r2SCAN gives MgScNb2N4 (P2/m, #10) a magnitude of e²qQ/h at the Sc site of 1.51 MHz and a highest ν_NQR(Sc) of 0.322 MHz. r2SCAN gives AgAlS2 (silver aluminum disulfide) (Pna21, #33) a bandgap pressure coefficient αP of 43.6 meV/GPa, a calculated dE_g/d ln V of -3.00 eV, a calculated V(∂Eg^dir/∂V) of -3.00 eV and a K of 68.8 GPa.